DFT results

* monoclinic Li4CoTiO6 (C2, No. 5): r2SCAN+U shifted to the HSE06 gap long-wavelength refractive index 2.25, ion-clamped dielectric constant 5.07, index of refraction at 589 nm 2.39, Δn (long-wavelength limit) 0.174, optical birefringence at 589 nm 0.227, Abbe number Vd 11